compound  symmetry  case  method  result
NbCo$_2$Te$_3$  P2$_1$/m  neutral Co vacancy (9-fold site), supercell size: 24 atoms  r2SCAN+rVV10  mean outward shift of the defect site's first shell of neighbours -0.047 Å; largest shift of a host atom 0.108 Å
Cd$_2$OS  P3m1  neutral O vacancy, supercell size: 36 atoms  B3LYP  theoretical widest gap near the Fermi level 1.944 eV; theoretical gap between filled and empty levels 1.944 eV